rutile F2Ni by r2SCAN+U => Pugh ratio (K/G) 2.88, vl 6.17 km s⁻¹, S-wave velocity VS 3.01 km s⁻¹, vm 3.38 km s⁻¹, TD 450 K, lower limit of lattice thermal conductivity 1.4 W m-1 K-1 [experiment: longitudinal speed of sound 6.147 km/s (rutile, 300 K, isotropic Hill average from single-crystal elastic constants, ultrasonic pulse), transverse speed of sound 3.088 km/s (rutile, 300 K, isotropic Hill average from single-crystal elastic constants, ultrasonic pulse), Debye temperature 461.9 K (rutile, 300 K, from elastic constants, from Hill average sound velocities at room temperature, ultrasonic pulse)]
MoAl3 (C2/m) by r²SCAN (remark: metallic, and in good metals electrons carry most of the heat) => Pugh ratio (K/G) 1.37, vl 7.70 km s⁻¹, S-wave velocity VS 4.68 km s⁻¹, vm 5.17 km s⁻¹, TD 625 K, lower limit of lattice thermal conductivity 1.6 W m-1 K-1
BaPdSb (P63/mmc) by r2SCAN+rVV10 (remark: metallic, and in good metals electrons carry most of the heat) => Pugh ratio (K/G) 2.59, vl 3.59 km s⁻¹, S-wave velocity VS 1.82 km s⁻¹, vm 2.04 km s⁻¹, TD 196 K, lower limit of lattice thermal conductivity 0.42 W m-1 K-1
CoMnTe2 (P-4m2) by r2SCAN+rVV10 => Pugh ratio (K/G) 1.26, vl 2.64 km s⁻¹, S-wave velocity VS 1.64 km s⁻¹, vm 1.81 km s⁻¹, TD 183 K, lower limit of lattice thermal conductivity 0.38 W m-1 K-1
Rh2SbTe3 (Pm) by r²SCAN (remark: metallic, and in good metals electrons carry most of the heat) => Pugh ratio (K/G) 2.12, vl 4.54 km s⁻¹, S-wave velocity VS 2.44 km s⁻¹, vm 2.73 km s⁻¹, TD 283 K, lower limit of lattice thermal conductivity 0.64 W m-1 K-1
BaSn3Zn (I4mm) by r²SCAN (remark: metallic, and in good metals electrons carry most of the heat) => Pugh ratio (K/G) 2.76, vl 3.25 km s⁻¹, S-wave velocity VS 1.60 km s⁻¹, vm 1.80 km s⁻¹, TD 175 K, lower limit of lattice thermal conductivity 0.38 W m-1 K-1
KSb2 (C2/m) by r2SCAN+rVV10 => Pugh ratio (K/G) 1.75, vl 2.93 km s⁻¹, S-wave velocity VS 1.67 km s⁻¹, vm 1.86 km s⁻¹, TD 169 K, lower limit of lattice thermal conductivity 0.33 W m-1 K-1
Al2Mg2Te5 (P-3m1) by r2SCAN+rVV10 => Pugh ratio (K/G) 1.78, vl 3.48 km s⁻¹, S-wave velocity VS 1.97 km s⁻¹, vm 2.19 km s⁻¹, TD 211 K, lower limit of lattice thermal conductivity 0.43 W m-1 K-1
Ag2Pd6S (Fm-3m) by r²SCAN (remark: metallic, and in good metals electrons carry most of the heat) => Pugh ratio (K/G) 6.30, vl 4.15 km s⁻¹, S-wave velocity VS 1.50 km s⁻¹, vm 1.71 km s⁻¹, TD 202 K, lower limit of lattice thermal conductivity 0.63 W m-1 K-1
In2PPt8 (P4/mmm) by r²SCAN (remark: metallic, and in good metals electrons carry most of the heat) => Pugh ratio (K/G) 3.28, vl 4.26 km s⁻¹, S-wave velocity VS 1.98 km s⁻¹, vm 2.23 km s⁻¹, TD 264 K, lower limit of lattice thermal conductivity 0.72 W m-1 K-1
As5SbSr8 (I-4) by r2SCAN+rVV10 (remark: metallic, and in good metals electrons carry most of the heat) => Pugh ratio (K/G) 1.99, vl 3.81 km s⁻¹, S-wave velocity VS 2.09 km s⁻¹, vm 2.33 km s⁻¹, TD 222 K, lower limit of lattice thermal conductivity 0.45 W m-1 K-1
Bi4CoS7 (C2/m) by r²SCAN => Pugh ratio (K/G) 1.83, vl 3.23 km s⁻¹, S-wave velocity VS 1.82 km s⁻¹, vm 2.02 km s⁻¹, TD 208 K, lower limit of lattice thermal conductivity 0.46 W m-1 K-1
Ba4Mg5Y (P4/mmm) by r²SCAN (remark: metallic, and in good metals electrons carry most of the heat) => Pugh ratio (K/G) 1.52, vl 3.38 km s⁻¹, S-wave velocity VS 2.00 km s⁻¹, vm 2.22 km s⁻¹, TD 196 K, lower limit of lattice thermal conductivity 0.36 W m-1 K-1
Ir2O12Sr6Zn (C2/m) by r²SCAN => Pugh ratio (K/G) 1.99, vl 5.64 km s⁻¹, S-wave velocity VS 3.09 km s⁻¹, vm 3.45 km s⁻¹, TD 427 K, lower limit of lattice thermal conductivity 1.1 W m-1 K-1
Al5CuRh6 (Cmmm) by r²SCAN (remark: metallic, and in good metals electrons carry most of the heat) => Pugh ratio (K/G) 1.92, vl 6.49 km s⁻¹, S-wave velocity VS 3.60 km s⁻¹, vm 4.01 km s⁻¹, TD 507 K, lower limit of lattice thermal conductivity 1.4 W m-1 K-1
Al3B4EuO12 (C2) by r²SCAN => Pugh ratio (K/G) 3.03, vl 8.16 km s⁻¹, S-wave velocity VS 3.91 km s⁻¹, vm 4.39 km s⁻¹, TD 627 K, lower limit of lattice thermal conductivity 2.0 W m-1 K-1